Compound, System, Functional, Result
wurtzite-type ZnO with lithium substituted on 4.17% and aluminum on 4.17% of the cation sites, "zero pressure, one Zn44Li2Al2O48 SQS", r2SCAN+rVV10, "mass per unit volume 5.552 g cm⁻³; ω_eff,⊥ of the polar phonons (⊥ c) 408 cm⁻¹; effective polar-mode frequency along the c-axis 385 cm⁻¹"
"AlI2(ads) on Al-terminated CuAl2(001), θ phase", -, rev-vdW-DF2, minimum Al(ads)-Al(surf) bond distance 2.54 Å; shortest I–Al bond length between adsorbate and surface 2.97 Å; intra-adsorbate Al–I bond length 2.66 Å